Ga1 In2 P2 Sb1 in Imm2, Ge<sub>Ga</sub>, substitution level 1/5 | DFT (r2SCAN) | substitution energy 1.59 eV
Bi2 Sn1 Zn1 (110) surface in I-42d, 9.1 Å thick film | DFT (r2SCAN) | valence band maximum below the vacuum level 4.31 eV
InSbTe2 in R3m, Bi substituting for Te (site 1 of 2), 1 in 14 | PET-OMAD-S (machine-learned potential) | substitution energy 0.39 eV
Al1 Cu11 in P-62m, Pd<sub>Cu</sub> (site 4 of 4), substitution level 1/33 | DFT (r2SCAN) (remark: doubtful) | electronic density of states near the Fermi level (within about 0.4 eV) 0.285 states/eV per atom
GeSi3C3Sn in P3m1, neutral Si-on-Ge antisite (site 1 of 2), 48-atom cell | r2SCAN+SOC | electronic density of states near the Fermi level (within about 0.4 eV) 0.115 states/eV per atom
Cu1 Mg2 Sc3 (110) surface in P4/mmm, 4.6 Å thick film | DFT (r2SCAN) | electronic density of states near the Fermi level (within about 0.2 eV) 0.938 states/eV per atom
Ba1 Ge1 Ir1 in P2<sub>1</sub>3, Ca<sub>Ba</sub>, substitution level 1/8 | DFT-PBEsol | electronic density of states near the Fermi level (within about 0.4 eV) 0.536 states/eV per atom
C5 Hf1 Zr5 in P-1, N<sub>i</sub> (q = 0), 33-site supercell, all Δμ = 0 relative to the elemental phases | DFT-PBEsol | defect formation enthalpy ΔH<sub>f</sub> -4.50 eV
Al6 C3 N2 in R-3m, Mn<sub>Al</sub> (next to 1 C and 3 N), substitution level 1/24 | DFT (r2SCAN) | cell length a 3.267 Å | c-axis lattice parameter 40.25 Å | average distance from the impurity site to the 4 nearest atoms 2.084 Å | lattice volume change on a per-atom basis 0.658 %
InAlBP3 in Imm2, (010) surface, 7.4 Å film | DFT (LDA) | E<sub>vac</sub> − E<sub>F</sub> 4.82 eV
ordered YCu<sub>2</sub>Ga<sub>0.5</sub>Al<sub>1.5</sub> in P-4m2, Ga<sub>Y</sub> (q = 0), 30 atoms per supercell | DFT-PBEsol | electronic density of states near the Fermi level (within about 0.4 eV) 0.447 states/eV per atom
Au2 Cu3 In1 Sn6 in P-3m1 | DFT-PBEsol | electronic density of states near the Fermi level (within about 0.4 eV) 0.401 states/eV per atom